Computed values

HSE06 gives the V<sub>Si</sub>-H<sub>i</sub> complex in zinc-blende Si<sub>0.5</sub>Ge<sub>0.5</sub> (an ordered alloy, charge -2, spin 1/2, about Cs symmetry, nucleus: Ge with 4 Si at 2.41 to 2.43 Å, 4.17 Å from the atom with the most spin, mean of 2 alike) (remark: the isotropic part lacks core polarization) a principal HFCC A(⁷³Ge), smallest in magnitude of -9.49 MHz, a ⁷³Ge hyperfine principal value A<sub>2</sub> (ordered by magnitude) of -9.83 MHz and a principal component of A(⁷³Ge) with the largest absolute value of -15.0 MHz.
HSE06 predicts that V<sub>Ge</sub> in germanium (at the measured lattice, charge -3, spin 1/2, about C1 symmetry, nucleus: Ge with 4 Ge at 2.45 to 2.49 Å, 4.31 Å from the atom with the most spin) (remark: probably depends on the cell's size; sensitive to the k-mesh; the isotropic part lacks core polarization) has a principal HFCC A(⁷³Ge), smallest in magnitude of -7.10 MHz, a ⁷³Ge hyperfine principal value A<sub>2</sub> (ordered by magnitude) of -7.38 MHz and a principal component of A(⁷³Ge) with the largest absolute value of -13.9 MHz.
HSE06 predicts that the V<sub>Ge</sub>-V<sub>O</sub> complex in rutile germania in P4<sub>2</sub>/mnm, no. 136 (charge -1, spin 1/2, about Cs symmetry, nucleus: Ge with 6 O at 1.78 to 1.95 Å, 3.34 Å from the atom with the most spin, mean of 2 alike) (remark: the isotropic part lacks core polarization) has a principal HFCC A(⁷³Ge), smallest in magnitude of 0.81 MHz, a ⁷³Ge hyperfine principal value A<sub>2</sub> (ordered by magnitude) of 1.02 MHz and a principal component of A(⁷³Ge) with the largest absolute value of 1.06 MHz.